Simulation summary

the gas-phase dissociative ionization e⁻ + Co(vtms)(CO)2(NO) → Co(vtms)(CO)(NO)⁺ (rearranged) + CO + 2 e⁻, vtms: vinyltrimethylsilane by PBE0-D3(BJ)//ωB97X-D3(BJ) (remark: not checked against measurements) → thermodynamic threshold (T = 0 K) 7.92 eV
gas-phase dissociative ionization e⁻ + TiCp(NMe2)3 → TiCp(NMe2)2 + NMe2⁺ (rearranged) + 2 e⁻ by ωB97M-V//ωB97X-D3(BJ) (remark: not checked against measurements) → thermodynamic threshold (T = 0 K) 8.36 eV